DFT results

optPBE-vdW run on RaCrS₂ (space group P4/nmm), (100)-oriented surface, 9.2 Å thick film finished: work function φ = 3.33 eV
r²SCAN+rVV10 run on ordered CrGaSe₁.₅S₁.₅ (space group Cm) finished: mh* (harmonic average over directions) = 0.632 m₀, highest spin moment of any atom = 3.095 μ_B, mixing enthalpy with respect to Cmc21 CrGaSe₃ and Cmc21 CrGaS₃ = 10.65 meV atom⁻¹
DFT-r2SCAN run on Fe₂Pt (space group Fd3̄m), Ag_Pt, sublattice concentration 1/8 finished: DOS within ~0.4 eV of EF = 0.491 states/eV per atom, spin polarization near the Fermi level = -47.79 %, total spin moment per cell = 47.32 μ_B, highest spin moment of any atom = 2.838 μ_B
DFT-r2SCAN run on Zr₃Pd₂Zn₇ (space group C2/m) finished: DOS within ~0.4 eV of EF = 0.793 states/eV per atom
DFT (LDA) run on Ni₂Mo₃O₈ (space group P6₃mc), neutral Va_Mo, 26-atom host supercell finished: total spin moment per cell = 8 μ_B, highest spin moment of any atom = 1.515 μ_B
DFT (LDA) run on NaLuSe₂ (space group R3̄m), (112̄0)-oriented surface, 10.0 Å thick film finished: conduction band minimum below the vacuum level = 3.34 eV
EV93 run on VIrGa (space group P6̄2m) finished: calculated VBM–CBM gap = 0.00 eV
DFT-PBEsol run on TiAl₂ (space group I4₁/amd), Mn_Al (next to 8 Al and 4 Ti), sublattice concentration 1/16 finished: lattice constant a = 3.921 Å, c-axis lattice parameter = 23.99 Å, average distance from the dopant site to its 12 nearest neighbors = 2.748 Å, ΔV/V (per-atom volumes) = -1.193 %
vdW-DF-cx run on Ti2VSi2Ge (space group Cmmm) finished: DOS within ~0.2 eV of EF = 0.623 states/eV per atom
DFT-PBEsol run on LaPdBi₂, (101)-oriented film, ca. 8 Å thick, in the ordered crystal's own setting, outermost Bi sites occupied by As finished: nearest-neighbor distance averaged over all atoms = 2.795 Å, thickness between the outermost atoms = 6.582 Å, separation between a replacement atom and the closest atom in the rest of the thin film = 2.466 Å
DFT-PBEsol run on ordered Cd₀.₂₅Hg₀.₅Zn₀.₂₅S (space group I4̄2m) finished: C13 = 57.31 GPa, C33 = 78.55 GPa, C44 = 28.80 GPa, ν_VRH = 0.362, isotropic aggregate VP = 3.820 km/s, transverse wave speed cT in a polycrystalline solid = 1.778 km/s
HSE12 run on AlP₃ (space group R3̄m), (0001)-oriented surface, 9.1 Å thick film finished: conduction band minimum below the vacuum level = 4.97 eV